We ran PBE0-D3(BJ)//ωB97X-D3(BJ) on dissociative ionization of gaseous GeH3(NH2) to GeH3⁺ + NH2 + 2e⁻ by electron impact (remark: not checked against measurements) and found that its thermochemical threshold energy at 0 K is 11.44 eV.

When the reaction CH3CH(CH3)NCH2* → CH3CH(CH3)NCH* + H* on CoSi2(111) is calculated with non-spin-polarized r2SCAN+rVV10//rev-vdW-DF2 in VASP (remark: the same calculation in rev-vdW-DF2 missed its lab check; these minima needn't be the lowest), the forward barrier from the local minimum just before the transition state is 0.234 eV and the reverse barrier from the local minimum just after the transition state is 0.662 eV.

We ran r2SCAN on a freestanding 0.45 nm thick membrane with (110) surface orientation, made of tetragonal MoSi2 in I4/mmm (2 ML thick) and found that its relaxed interlayer spacing (layers 1 and 2 from the top) is 2.170 Å.

When gaseous TeH(CF3) (name: hydrido(trifluoromethyl)tellurium) is calculated with ωB97X-D3(BJ), the Hirshfeld charge on the Te atom is 0.09 e, the Hirshfeld charge on the H atom is 0.02 e and the Hirshfeld charge on the trifluoromethyl ligand is -0.11 e.

We ran scalar-relativistic r2SCAN on an isolated neutral Rh–Te atom pair (lowest-energy electronic solution found) and found that its energy of the next electron configuration found above the lowest (0.35 Å apart) is 0.34 eV, its energy of the next electron configuration found above the lowest (0.45 Å apart) is 0.56 eV, its energy of the next electron configuration found above the lowest (0.5 Å apart) is 0.24 eV, its energy of the next electron configuration found above the lowest (0.6 Å apart) is 0.62 eV, its energy of the next electron configuration found above the lowest (0.7 Å apart) is 0.27 eV and its energy of the next electron configuration found above the lowest (0.8 Å apart) is 0.74 eV.

We ran r2SCAN+rVV10 on a Cl atom (bonded to B) of intact adsorbed BCl3 on Ir(111)-(2×2) with 0.25 ML of O in fcc sites (surface coverage 0.98 nm⁻²) (remark: partly dissociated, with a bond stretched by over 18%; a bond of the surface opens) and found that its bond length Cl-B is 1.77 Å and its height above the adsorbate-free surface's top heavy atom is 3.4 Å.

We ran scalar-relativistic Hartree-Fock on an isolated neutral Cu–Sn atom pair (unrestricted formalism, lowest electronic state obtained) (remark: unlike r2SCAN's) and found that its net number of unpaired spins (1 Å apart) is 3, its net number of unpaired spins (1.6 Å apart) is 3, its net number of unpaired spins (1.8 Å apart) is 3, its net number of unpaired spins (2 Å apart) is 3 and its net number of unpaired spins (2.2 Å apart) is 3.

When a 3-atom In cluster on bare NiSi(010), in the setting Pnma, whose b is the shortest axis (energetically preferred flat adsorption geometry) is calculated with r2SCAN+rVV10 (remark: the thin slab distorts; the surface is metastable, as it has a lower form), the shortest In-In distance within the cluster is 3.32 Å, the shortest distance to a surface Ni atom is 2.58 Å, the net Bader charge on the cluster is 1.11 e, the net Hirshfeld spin moment on the cluster is 0.0 μB and the adhesion energy against the free cluster frozen in this shape (positive if bound) is 7.60 eV.